DFT results

RPBE on rescaled r2SCAN geometries run on excess fluorine atom in a-MoN, averaged over cells, excluding ZPE (remark: not checked against measurements; a most stable site has a host atom moved to another place, and a lower one may have been missed; a learned potential made the glass) finished: solution energy E_sol at the lowest-energy site (per atom, referenced to F2 gas) = -2.65 eV
r²SCAN run on columnar-ordered Sc-substituted wurtzite GaN (Sc on 16.7% of cation sites, filled columns parallel to the c axis), fully relaxed Ga40Sc8N48 supercell, single-domain (remark: not checked against measurements) finished: piezoelectric coefficient e33 = 1.14 C/m2, piezoelectric coefficient e31 = -0.45 C/m2, piezoelectric coefficient e15 = -0.27 C/m2, effective e31 of a clamped film = -0.84 C/m2
r2SCAN+rVV10 run on Cu (111), bare, (cyclopentadienyl)tris(dimethylamido)hafnium adsorbed on a full inhibitor layer of 1-octanethiol (bound by OctSH → C8H17S* + ½ H2; 6.1 per nm²), less one molecule per cell,, 1.48 nm² of surface per supercell (remark: not checked against measurements) finished: adsorption energy for molecular (undissociated) adsorption, negative if favourable = -0.57 eV
rev-vdW-DF2 run on Ag in place of one Rh atom 3.3 Å below the Si-terminated MnP-type RhSi(011) surface, axes b < a < c (remark: this method missed its lab check on pure metals) finished: substitution energy of Ag for Rh relative to bulk Ag and bulk Rh = 2.01 eV
r²SCAN run on cubic tungsten in Pm-3n, cubic, F_i center, ground-state configuration, F adjacent to 5 W finished: QTAIM atomic charge q(F) = -0.84 e, V_Bader(F) = 7.0 Å³
RPBE on rescaled r2SCAN geometries run on cubic cobalt disilicide in Fm-3m, cubic, freestanding 2.45 nm thick membrane with (111) surface orientation, made, 24 atomic planes, Si termination top and bottom, bulk-truncated d_12(Si–Co) = 0.77 Å, 300 K, I ∥ [10-1] (remark: not checked against measurements) finished: ballistic conductance per unit width at E − E_F = -0.2 eV = 26.1 G₀/nm, ballistic conductance per unit width at E − E_F = -0.1 eV = 23.9 G₀/nm, ballistic conductance per unit width at E − E_F = +0.1 eV = 22.7 G₀/nm, ballistic conductance per unit width at E − E_F = +0.2 eV = 20.1 G₀/nm
GGA-PBEsol run on tetragonal HfO2 in P42/nmc with Y at 6.25% and Ti at 3.12% of the cation sites and O vacancies at 1.56% of the O sites for charge neutrality, unstressed, disorder represented by a single Hf29Y2TiO63 quasirandom cell (remark: not checked against measurements) finished: shortest lattice parameter of the pseudocubic cell = 5.069 Å, median of the three pseudocubic lattice parameters = 5.072 Å, longest pseudocubic lattice constant = 5.135 Å
r2SCAN+rVV10 run on hydroxylated (101) surface of α-cristobalite SiO2, 4.9 OH nm⁻², all single silanols, reaction O-Hf(OiPr)3* + H2O → O-Hf(OH)(OiPr)2* + iPrOH (co-reactant's ligand exchange; following O-H* + Hf(OiPr)4 → O-Hf(OiPr)3* + iPrOH; the grafted Hf is bonded to one O and one OH of the surface), slab model with a 1.63 nm² lateral cell (remark: the reference surface relaxed to a lower form) finished: ZPE correction to the activation barrier, relative to the adsorbed state = -0.11 eV, zero-point energy correction to the transition-state energy relative to the separated reactants = 0.00 eV, zero-point energy correction to the adsorption energy before reaction = 0.11 eV, zero-point vibrational contribution to the energy of reaction, from isolated reactants to isolated products = 0.06 eV